Relaxed structures from a DFT study of interstitial C near the interface of SiO2 on Si3N4

They can include metastable forms and reference structures, such as a clean host or a free molecule. Learned potentials proposed many of the starting structures, and made any amorphous part.

A periodic cell (CH11N81O75Si97, charge -1, net moment 1 μB), relaxed in HSE06:
265
Lattice="11.3 0 0 0 11.3 0 0.0291 0.0511 25.4063" pbc="T T T"
Si 9.607 2.836 0.189
O 6.259 10.161 0.172
N 1.692 6.462 0.339
Si 6.817 8.644 0.288
Si 3.172 9.761 0.319
O 10.261 10.674 0.38
N 10.645 7.917 0.451
O 8.796 6.056 0.567
O 11.126 3.267 0.7
N 1.612 9.295 0.838
N 4.133 8.42 0.862
Si 0.951 2.098 0.986
O 4.814 6.021 0.989
N 3.729 11.18 1.083
Si 5.904 4.88 1.319
Si 5.476 10.98 1.291
N 8.417 2.954 1.397
Si 3.327 3.793 1.391
Si 9.925 6.727 1.506
N 6.191 1.139 1.561
O 2.382 2.51 1.66
N 4.923 3.564 1.883
N 6.588 7.984 1.878
N 11.106 5.599 2.05
Si 1.438 6.164 1.975
Si 10.332 11.155 1.972
Si 7.781 1.48 2.135
N 0.325 1.068 2.184
N 2.577 4.962 2.358
Si 4.998 8.479 2.411
N 8.825 0.291 2.47
Si 1.246 9.235 2.545
N 7.032 5.276 2.556
Si 5.482 2.177 2.743
Si 7.991 3.85 2.817
N 10.968 9.806 2.846
N 5.164 10.121 2.81
Si 3.707 11.07 2.875
Si 7.348 6.941 3.021
N 9.087 7.17 3.003
N 1.448 7.584 3.074
H 10.257 9.142 3.118
N 7.019 2.548 3.423
Si 10.897 4.687 3.488
H 3.544 7.008 3.509
N 2.316 10.25 3.474
N 4.239 1.296 3.645
N 4.363 7.553 3.73
H 9.605 1.193 3.822
Si 0.542 1.774 3.821
N 0.78 3.495 3.787
N 9.422 3.933 3.764
Si 2.283 4.286 3.889
N 10.343 1.377 4.529
Si 9.604 6.745 4.619
N 6.777 7.395 4.642
N 2.381 5.724 4.75
N 11.122 6.055 4.688
Si 1.3 6.97 4.727
N 1.849 1.191 4.868
N 3.339 3.556 5.02
Si 3.428 1.889 5.089
Si 1.814 10.765 5.064
H 7.37 2.47 5.203
N 8.416 5.578 5.227
Si 5.191 7.239 5.193
Si 8.991 4.011 5.466
N 0.275 10.413 5.694
Si 10.237 0.335 5.804
N 9.209 7.805 5.923
N 7.991 2.737 5.982
Si 3.257 5.018 5.972
N 4.815 5.693 6.048
Si 7.734 6.869 5.986
N 1.808 7.734 6.231
N 3.014 10.179 6.208
N 8.882 10.701 6.313
H 10.861 4.929 6.351
H 5.509 10.708 6.394
N 10.175 4.243 6.643
N 5.007 8.312 6.584
N 4.105 1.557 6.673
Si 3.295 8.566 6.802
Si 9.245 9.114 6.944
Si 4.232 11.156 6.938
N 10.702 0.863 7.342
N 2.227 5.19 7.386
Si 0.319 10.648 7.388
Si 5.736 5.292 7.455
N 6.934 6.585 7.452
Si 7.419 2.512 7.562
N 6.011 3.565 7.677
Si 1.787 6.815 7.746
N 7.633 9.195 7.78
Si 7.929 10.924 7.757
N 6.743 0.889 7.923
Si 6.265 8.169 7.873
N 10.718 9.31 7.994
Si 4.628 2.554 8.072
N 1.597 0.211 8.157
Si 10.223 3.791 8.245
N 0.556 3.158 8.316
N 3.117 7.717 8.336
Si 0.501 1.496 8.433
N 8.882 2.73 8.532
Si 1.923 4.078 8.639
N 4.18 10.847 8.675
N 3.228 3.1 8.882
N 4.838 5.557 8.867
N 0.555 6.968 8.964
Si 5.618 0.374 9.225
N 8.82 11.192 9.203
Si 0.22 8.622 9.319
Si 4.245 7.037 9.446
Si 2.573 10.974 9.429
N 5.559 8.17 9.486
Si 9.374 1.475 9.605
N 10.2 4.863 9.591
H 5.207 4.999 9.626
N 5.05 1.859 9.697
N 1.68 9.556 9.883
N 11.057 1.257 9.994
H 9.321 4.915 10.083
N 1.684 4.838 10.18
Si 0.223 5.746 10.208
N 6.413 10.672 10.322
Si 3.535 2.304 10.403
N 2.388 0.997 10.673
Si 8.003 11.198 10.688
N 10.904 8.694 10.918
Si 5.832 9.153 10.856
N 8.418 1.585 11.02
N 3.836 6.499 11.044
H 8.794 7.061 11.054
Si 0.646 0.841 11.375
Si 2.91 5.024 11.355
Si 1.179 9.207 11.48
N 3.684 3.488 11.693
Si 9.975 7.548 11.78
N 11.154 6.252 11.854
O 7.02 8.734 11.921
N 4.449 9.175 11.944
N 8.685 10.737 12.222
Si 3.758 7.629 12.33
N 0.973 10.668 12.298
N 2.032 8.004 12.417
Si 9.084 1.137 12.507
N 10.78 1.549 12.612
O 2.22 5.405 12.792
O 5.667 4.74 12.875
Si 1.144 6.608 12.943
Si 7.434 9.912 13.002
N 6.089 11.036 13.065
Si 4.599 3.528 13.194
N 9.629 8.18 13.331
Si 4.606 10.229 13.346
O 5.489 2.24 13.539
H 10.175 9.015 13.507
O 3.272 11.129 13.576
O 8.085 1.573 13.737
N 4.685 7.026 13.743
Si 1.71 10.722 13.827
Si 6.053 5.952 13.877
O 7.494 6.754 13.882
Si 6.534 1.116 13.976
O 1.374 2.898 14.025
Si 0.167 1.84 14.118
O 0.842 6.873 14.527
Si 8.442 7.937 14.531
O 3.697 3.71 14.571
O 0.863 0.483 14.674
O 1.578 9.392 14.698
N 7.585 9.425 14.656
N 4.858 9.506 14.915
O 10.415 2.322 15.223
Si 4.55 7.869 15.244
Si 2.335 3.204 15.304
O 6.261 5.124 15.267
O 6.38 0.504 15.491
Si 1.57 7.988 15.472
Si 6.296 10.158 15.633
O 3.085 7.561 15.828
O 9.155 7.74 15.966
O 2.493 1.832 16.212
O 1.539 4.303 16.224
O 5.675 7.335 16.314
Si 6.397 5.908 16.668
Si 10.352 2.044 16.809
O 10.584 5.77 16.811
O 0.884 8.218 16.906
O 8.841 1.595 17.074
Si 9.363 6.743 17.222
O 6.193 9.882 17.238
O 0.166 0.989 17.286
Si 0.348 4.652 17.291
O 7.892 6.037 17.29
Si 1.773 0.885 17.375
O 2.006 10.559 17.504
O 10.704 3.388 17.605
O 5.56 5.032 17.688
Si 1.288 9.224 18.127
O 4.795 2.752 18.431
Si 8.061 1.717 18.473
O 6.924 0.629 18.6
O 7.383 3.181 18.606
Si 5.914 10.703 18.613
O 2.384 1.552 18.722
Si 5.923 3.872 18.736
O 1.042 5.087 18.664
O 9.728 7.429 18.655
O 4.468 0.106 18.762
O 11.162 9.611 18.797
Si 3.941 1.587 19.161
O 2.224 8.402 19.192
O 9.161 1.318 19.573
Si 10.048 8.733 19.59
O 8.618 9.438 19.825
O 6.12 9.795 19.943
O 5.914 4.668 20.133
O 3.962 6.537 20.185
Si 1.062 4.886 20.265
Si 2.63 7.44 20.457
O 2.183 3.784 20.627
O 4.091 1.987 20.718
O 10.938 4.311 20.8
O 1.45 6.369 20.813
Si 7.437 9.772 20.898
Si 9.101 0.865 21.122
Si 4.982 5.609 21.062
O 10.66 8.598 21.098
Si 3.377 3.186 21.543
O 10.334 11.21 21.485
O 7.76 11.284 21.452
O 2.949 8.375 21.746
O 9.22 2.312 21.83
Si 10.428 3.385 22.042
O 4.24 4.488 21.962
O 5.854 6.577 21.974
O 7.306 8.705 22.107
Si 10.904 9.851 22.141
O 1.18 10.181 22.315
O 0.355 2.502 22.587
O 2.925 2.473 22.896
Si 6.803 7.4 22.977
Si 2.225 9.137 22.971
O 9.922 4.398 23.173
O 8.002 6.412 23.443
O 10.184 9.495 23.531
Si 1.543 2.872 23.608
H 8.241 3.288 23.696
O 1.513 4.555 23.676
O 1.26 8.113 23.78
C 9.011 3.927 24.15
O 3.644 6.521 24.072
O 3.223 9.797 24.066
N 6.033 7.777 24.462
Si 2.486 5.481 24.609
Si 8.092 5.393 24.722
O 1.409 1.847 24.853
Si 9.875 9.326 25.116
Si 4.622 7.185 25.224
O 8.357 8.866 25.241
O 3.298 4.235 25.253
O 6.672 4.819 25.269
Si 1 8.001 25.374

A periodic cell (CH11N81O75Si97, charge -2), relaxed in HSE06:
265
Lattice="11.3 0 0 0 11.3 0 0.0291 0.0511 25.4063" pbc="T T T"
Si 9.66 2.967 0.11
O 6.234 10.146 0.17
N 1.687 6.455 0.331
Si 6.825 8.637 0.287
Si 3.172 9.753 0.324
N 10.636 7.907 0.439
O 10.313 10.643 0.39
O 8.615 6.248 0.62
O 11.187 3.246 0.797
N 1.612 9.284 0.839
N 4.126 8.414 0.873
Si 0.981 2.08 1.008
O 4.811 6.021 1.008
N 3.728 11.174 1.087
Si 5.924 4.884 1.306
Si 5.48 10.983 1.288
N 8.452 2.978 1.36
Si 3.339 3.782 1.399
N 6.207 1.137 1.54
Si 9.875 6.735 1.489
O 2.424 2.481 1.683
N 4.936 3.568 1.89
N 6.589 7.994 1.887
N 11.071 5.611 2.035
Si 1.413 6.15 1.959
Si 10.357 11.143 1.97
Si 7.818 1.502 2.073
N 0.373 1.024 2.201
N 8.851 0.306 2.446
N 2.555 4.949 2.35
Si 5.001 8.484 2.41
Si 1.247 9.224 2.544
N 7.026 5.269 2.579
Si 5.509 2.175 2.728
Si 8.007 3.846 2.777
N 5.167 10.125 2.814
N 10.971 9.79 2.863
Si 3.711 11.069 2.872
Si 7.356 6.934 3.009
N 9.09 7.181 3.028
N 1.449 7.571 3.069
H 10.258 9.11 3.093
N 7.05 2.539 3.397
Si 10.893 4.675 3.46
H 3.543 7.019 3.506
N 2.325 10.235 3.478
N 4.259 1.292 3.645
N 4.362 7.56 3.735
H 9.612 1.169 3.798
Si 0.549 1.761 3.813
N 0.777 3.486 3.793
N 9.421 3.934 3.757
Si 2.278 4.278 3.883
N 10.342 1.369 4.519
Si 9.611 6.733 4.623
N 6.782 7.385 4.648
N 2.387 5.718 4.747
N 11.129 6.041 4.686
Si 1.3 6.958 4.713
N 1.858 1.185 4.872
N 3.338 3.549 5.019
Si 3.438 1.884 5.076
Si 1.819 10.759 5.056
H 7.38 2.456 5.174
Si 5.196 7.234 5.186
N 8.43 5.567 5.254
Si 8.995 3.995 5.447
N 0.28 10.41 5.695
Si 10.24 0.332 5.794
N 9.216 7.795 5.936
N 7.987 2.724 5.968
Si 3.261 5.01 5.963
Si 7.738 6.86 5.987
N 4.815 5.69 6.052
N 1.811 7.727 6.225
N 3.013 10.174 6.215
H 10.891 4.872 6.314
N 8.886 10.697 6.314
H 5.511 10.701 6.398
N 10.197 4.199 6.619
N 5.009 8.306 6.585
N 4.11 1.554 6.673
Si 3.297 8.56 6.794
Si 9.246 9.108 6.941
Si 4.231 11.153 6.936
N 10.702 0.862 7.338
N 2.229 5.186 7.384
Si 0.322 10.648 7.383
Si 7.419 2.508 7.546
Si 5.738 5.291 7.453
N 6.935 6.582 7.459
N 6.013 3.562 7.678
Si 1.788 6.812 7.736
N 7.634 9.194 7.783
Si 7.93 10.92 7.751
N 6.745 0.885 7.922
Si 6.266 8.166 7.867
N 10.721 9.313 7.996
Si 4.631 2.551 8.066
N 1.597 0.21 8.159
Si 10.227 3.784 8.228
N 0.56 3.154 8.323
N 3.116 7.714 8.334
Si 0.501 1.492 8.428
N 8.88 2.73 8.525
Si 1.926 4.076 8.634
N 4.182 10.847 8.677
N 3.232 3.099 8.881
N 4.84 5.553 8.869
N 0.56 6.97 8.963
Si 5.62 0.374 9.221
N 8.821 11.192 9.2
Si 0.225 8.622 9.314
Si 4.245 7.034 9.44
Si 2.576 10.974 9.426
N 5.559 8.168 9.484
Si 9.373 1.476 9.596
N 10.204 4.859 9.575
H 5.213 4.998 9.628
N 5.053 1.858 9.697
N 1.684 9.556 9.883
N 11.056 1.254 9.992
H 9.308 4.961 10.027
N 1.684 4.836 10.178
Si 0.224 5.744 10.198
N 6.414 10.672 10.321
Si 3.538 2.303 10.399
N 2.39 0.997 10.674
Si 8.004 11.199 10.682
N 10.907 8.695 10.916
Si 5.831 9.153 10.85
N 8.419 1.585 11.015
N 3.837 6.498 11.042
H 8.797 7.063 11.046
Si 2.91 5.024 11.35
Si 0.647 0.842 11.37
Si 1.181 9.207 11.476
N 3.684 3.488 11.69
N 11.153 6.251 11.847
Si 9.978 7.548 11.774
O 7.018 8.733 11.92
N 4.449 9.175 11.942
N 8.684 10.737 12.219
Si 3.759 7.629 12.325
N 0.974 10.668 12.296
N 2.032 8.003 12.413
Si 9.084 1.136 12.501
N 10.779 1.547 12.61
O 2.219 5.405 12.789
O 5.666 4.74 12.878
Si 1.144 6.608 12.937
Si 7.432 9.913 12.998
N 6.088 11.037 13.06
Si 4.596 3.528 13.191
N 9.626 8.179 13.326
Si 4.606 10.229 13.342
O 5.489 2.241 13.535
H 10.173 9.014 13.5
O 3.273 11.132 13.572
O 8.084 1.575 13.73
N 4.685 7.028 13.741
Si 1.712 10.723 13.823
Si 6.051 5.953 13.879
O 7.493 6.754 13.88
Si 6.533 1.117 13.971
O 1.367 2.898 14.026
Si 0.162 1.836 14.119
O 0.842 6.876 14.522
Si 8.441 7.939 14.529
O 3.693 3.706 14.567
O 0.863 0.481 14.671
O 1.585 9.391 14.693
N 7.582 9.427 14.652
N 4.858 9.508 14.912
O 10.406 2.309 15.221
Si 4.551 7.871 15.242
Si 2.329 3.205 15.305
O 6.258 5.127 15.269
O 6.38 0.506 15.484
Si 1.57 7.989 15.47
Si 6.295 10.161 15.634
O 3.085 7.561 15.824
O 9.156 7.744 15.962
O 2.484 1.835 16.213
O 1.539 4.315 16.213
O 5.678 7.34 16.308
Si 6.397 5.913 16.672
Si 10.346 2.049 16.813
O 10.586 5.781 16.81
O 0.881 8.223 16.9
O 8.836 1.614 17.086
Si 9.365 6.753 17.225
O 6.189 9.89 17.236
O 0.161 0.991 17.285
Si 0.353 4.663 17.291
O 7.894 6.043 17.283
Si 1.767 0.887 17.382
O 1.999 10.56 17.505
O 10.708 3.397 17.589
O 5.556 5.044 17.691
Si 1.278 9.225 18.131
O 4.782 2.766 18.424
Si 8.056 1.735 18.491
O 6.915 0.647 18.583
O 7.37 3.197 18.609
Si 5.912 10.719 18.614
O 4.463 0.121 18.749
O 2.378 1.556 18.724
Si 5.908 3.884 18.747
O 1.055 5.093 18.655
O 9.724 7.444 18.652
O 11.146 9.622 18.779
Si 3.936 1.6 19.163
O 2.203 8.395 19.193
O 9.147 1.333 19.589
Si 10.037 8.751 19.593
O 8.604 9.445 19.825
O 6.114 9.816 19.941
O 5.89 4.677 20.139
O 3.935 6.527 20.196
Si 1.047 4.869 20.262
Si 2.603 7.429 20.467
O 2.197 3.791 20.607
O 4.095 1.995 20.716
O 10.937 4.252 20.747
O 1.42 6.361 20.809
Si 7.428 9.789 20.909
Si 4.965 5.613 21.086
O 10.666 8.627 21.089
Si 9.088 0.905 21.155
Si 3.366 3.186 21.55
O 10.323 11.235 21.49
O 7.752 11.301 21.453
O 2.925 8.375 21.744
O 9.187 2.349 21.846
O 4.229 4.484 21.98
O 5.83 6.6 21.974
Si 10.387 3.434 22.072
O 7.28 8.721 22.106
Si 10.901 9.88 22.142
O 1.181 10.197 22.315
O 0.299 2.518 22.631
O 2.884 2.449 22.874
Si 6.799 7.402 22.987
Si 2.215 9.144 22.976
O 10.001 4.569 23.097
O 8.003 6.45 23.439
O 10.184 9.507 23.523
Si 1.517 2.865 23.619
O 1.534 4.547 23.672
O 1.25 8.121 23.779
O 3.646 6.516 24.082
O 3.219 9.796 24.069
C 9.243 4.147 24.248
N 6.022 7.786 24.466
Si 2.493 5.469 24.615
Si 8.139 5.392 24.715
O 1.434 1.838 24.866
H 9.813 1.588 25.134
Si 9.88 9.323 25.109
Si 4.626 7.178 25.236
O 8.348 8.935 25.224
O 3.305 4.227 25.262
O 6.683 4.846 25.27
Si 0.992 7.993 25.372

A periodic cell (CH11N81O75Si97, charge -2), relaxed in HSE06:
265
Lattice="11.3 0 0 0 11.3 0 0.0291 0.0511 25.4063" pbc="T T T"
Si 9.713 2.913 0.094
O 6.263 10.104 0.131
Si 6.865 8.597 0.245
N 1.733 6.454 0.31
Si 3.225 9.726 0.298
O 10.362 10.663 0.394
N 10.685 7.934 0.46
O 8.638 6.252 0.636
O 11.211 3.178 0.77
O 4.951 5.933 0.844
N 4.174 8.362 0.829
N 1.668 9.272 0.831
Si 1.065 2.061 1.032
Si 6.111 4.832 1.12
N 3.787 11.148 1.064
N 8.521 2.95 1.336
Si 3.442 3.799 1.349
Si 5.537 10.946 1.263
N 6.29 1.088 1.518
Si 9.939 6.72 1.464
O 2.496 2.516 1.685
N 5.058 3.533 1.744
N 6.628 7.957 1.847
Si 1.481 6.139 1.938
N 11.139 5.589 2.021
Si 10.431 11.131 1.984
Si 7.883 1.472 2.073
N 0.445 1.016 2.219
N 2.663 4.963 2.321
Si 5.047 8.447 2.373
N 8.929 0.299 2.463
N 7.091 5.233 2.507
Si 1.31 9.21 2.533
Si 5.573 2.163 2.664
Si 8.067 3.832 2.754
N 5.217 10.089 2.787
N 11.037 9.777 2.867
Si 3.771 11.05 2.851
Si 7.406 6.894 2.959
N 9.141 7.161 3.006
N 1.502 7.557 3.052
H 10.321 9.09 3.067
N 7.106 2.522 3.362
Si 10.948 4.676 3.456
H 3.58 6.994 3.476
N 2.382 10.227 3.47
N 4.321 1.288 3.605
N 9.477 3.921 3.739
N 4.401 7.532 3.7
H 9.679 1.185 3.794
Si 0.61 1.767 3.824
N 0.843 3.489 3.766
Si 2.351 4.273 3.842
N 10.399 1.389 4.525
Si 9.65 6.729 4.604
N 6.818 7.348 4.606
N 2.425 5.702 4.726
N 11.17 6.039 4.678
Si 1.345 6.948 4.695
N 1.923 1.183 4.863
Si 3.506 1.879 5.049
N 3.405 3.545 4.986
Si 1.867 10.757 5.045
H 7.411 2.45 5.157
N 8.475 5.555 5.234
Si 5.234 7.216 5.155
Si 9.037 3.982 5.427
N 0.323 10.421 5.683
Si 10.278 0.336 5.787
N 8.016 2.721 5.95
Si 3.298 4.999 5.944
N 9.241 7.793 5.911
N 4.849 5.683 6.04
Si 7.77 6.846 5.957
N 1.855 7.719 6.203
N 3.05 10.172 6.211
H 10.934 4.859 6.292
N 8.92 10.702 6.299
H 5.54 10.693 6.413
N 10.241 4.183 6.595
N 5.049 8.296 6.555
N 4.152 1.555 6.663
Si 3.339 8.553 6.774
Si 9.275 9.107 6.918
Si 4.259 11.154 6.939
N 10.733 0.86 7.334
N 2.266 5.181 7.367
Si 5.771 5.29 7.441
N 6.971 6.578 7.435
Si 0.358 10.648 7.371
Si 7.449 2.508 7.53
N 6.045 3.562 7.67
Si 1.826 6.81 7.717
Si 7.962 10.919 7.74
Si 6.301 8.162 7.845
N 7.667 9.193 7.764
N 6.777 0.887 7.918
N 10.753 9.311 7.973
Si 4.662 2.554 8.064
N 1.629 0.212 8.153
Si 10.261 3.782 8.207
N 0.594 3.153 8.312
N 3.153 7.714 8.317
Si 0.533 1.493 8.421
N 8.912 2.731 8.502
Si 1.957 4.078 8.623
N 4.207 10.855 8.68
N 3.263 3.102 8.88
N 4.876 5.555 8.861
N 0.593 6.972 8.942
Si 5.649 0.382 9.218
N 8.854 11.186 9.19
Si 0.249 8.621 9.296
Si 4.278 7.036 9.429
Si 2.599 10.976 9.426
N 10.229 4.864 9.549
N 5.594 8.169 9.467
Si 9.399 1.477 9.573
H 5.25 5 9.619
N 5.08 1.864 9.701
N 1.704 9.556 9.875
N 11.078 1.263 9.981
H 9.333 4.96 10
N 1.706 4.843 10.162
Si 0.246 5.75 10.177
N 6.445 10.674 10.309
Si 3.558 2.305 10.401
N 2.407 1 10.672
Si 8.033 11.205 10.671
Si 5.859 9.155 10.835
N 10.915 8.695 10.894
N 8.439 1.596 10.984
N 3.856 6.505 11.032
H 8.806 7.061 11.022
Si 2.924 5.031 11.341
Si 0.654 0.859 11.366
Si 1.182 9.217 11.463
N 3.665 3.482 11.707
N 11.168 6.257 11.826
Si 9.983 7.548 11.754
O 7.043 8.752 11.915
N 4.472 9.177 11.923
N 8.699 10.767 12.223
Si 3.765 7.641 12.313
N 0.958 10.678 12.28
N 2.04 8.02 12.406
Si 9.084 1.175 12.485
N 10.788 1.586 12.602
O 2.232 5.42 12.776
O 5.606 4.736 12.925
Si 1.152 6.618 12.922
Si 7.444 9.938 12.992
N 6.093 11.059 13.043
Si 4.526 3.532 13.242
N 9.617 8.17 13.308
Si 4.619 10.237 13.321
H 10.174 8.996 13.499
O 3.273 11.118 13.537
O 5.417 2.242 13.586
O 8.045 1.639 13.674
N 4.668 7.051 13.746
Si 1.71 10.739 13.799
Si 6.02 5.962 13.897
O 7.467 6.754 13.871
Si 6.515 1.144 13.955
Si 0.118 1.866 14.139
O 1.194 3.06 14.203
O 0.84 6.882 14.506
Si 8.426 7.936 14.511
O 0.928 0.552 14.629
O 3.602 3.718 14.61
N 7.585 9.437 14.643
O 1.526 9.421 14.683
N 4.865 9.538 14.901
O 10.261 2.139 15.208
Si 4.533 7.909 15.238
O 6.226 5.157 15.298
Si 2.255 3.263 15.425
O 6.403 0.527 15.468
Si 1.541 8.012 15.455
Si 6.304 10.187 15.627
O 3.062 7.617 15.816
O 9.134 7.725 15.945
O 2.439 1.847 16.248
O 5.648 7.381 16.319
O 1.543 4.335 16.459
Si 6.351 5.952 16.697
Si 10.259 1.963 16.808
O 10.535 5.773 16.854
O 0.839 8.224 16.882
O 8.776 1.507 17.173
Si 9.323 6.767 17.237
O 6.191 9.948 17.235
O 0.113 0.95 17.279
O 7.842 6.08 17.317
Si 1.718 0.87 17.389
Si 0.237 4.635 17.425
O 10.585 3.348 17.526
O 1.975 10.547 17.505
O 5.486 5.095 17.709
Si 1.232 9.216 18.122
O 4.708 2.774 18.364
Si 7.996 1.768 18.557
O 7.298 3.229 18.553
Si 5.867 10.745 18.621
O 4.411 0.139 18.731
O 6.856 0.683 18.703
O 2.304 1.547 18.736
Si 5.828 3.893 18.721
O 9.677 7.481 18.653
O 11.106 9.65 18.755
O 0.651 5.013 18.915
Si 3.871 1.618 19.133
O 2.114 8.353 19.193
Si 9.993 8.796 19.579
O 9.06 1.492 19.72
O 8.566 9.509 19.784
O 6.059 9.814 19.929
O 5.79 4.627 20.142
O 3.852 6.509 20.185
Si 0.801 4.885 20.531
Si 2.529 7.415 20.485
O 4.004 2.062 20.669
O 1.952 3.762 20.73
O 1.346 6.38 20.916
Si 7.385 9.795 20.879
Si 4.88 5.593 21.074
O 10.619 8.677 21.075
Si 9.013 0.934 21.247
O 10.729 4.437 21.286
Si 3.229 3.19 21.543
O 7.696 11.284 21.482
O 10.277 11.272 21.506
O 2.906 8.398 21.717
O 5.79 6.556 21.946
O 4.091 4.494 21.959
O 7.26 8.685 22.032
O 9.05 2.3 22.087
Si 10.882 9.916 22.138
O 1.168 10.219 22.3
Si 10.185 3.417 22.507
O 0.199 2.486 22.781
O 2.829 2.388 22.858
Si 6.806 7.364 22.913
Si 2.21 9.166 22.958
O 8.058 6.446 23.283
O 10.199 9.532 23.531
Si 1.501 2.821 23.656
O 1.522 4.509 23.671
O 1.259 8.139 23.768
O 3.651 6.507 24.027
O 3.239 9.797 24.043
C 9.605 4.147 24.072
O 10.187 5.48 24.359
N 6.074 7.761 24.405
Si 2.499 5.458 24.577
Si 8.475 5.493 24.573
O 1.507 1.787 24.904
H 9.678 1.587 24.969
O 6.97 4.818 25.129
Si 9.923 9.335 25.119
O 3.323 4.216 25.212
Si 4.674 7.145 25.16
O 8.395 8.928 25.225
Si 1.027 7.989 25.361
